First-principles data

Within r2SCAN+rVV10, an originally bare m-ZrO2(-111) slab with 5.3 S atoms/nm² substituted on O sites (A = 1.33 nm² per surface cell) (remark: from a provisional projection) is found to have a ⟨ICOHP⟩ of S–Zr bonds, added S bound to 3 Zr of -3.52 eV and an average covalent bond order ICOBI between S and Zr for newly added S bonded to 3 Zr of 0.65.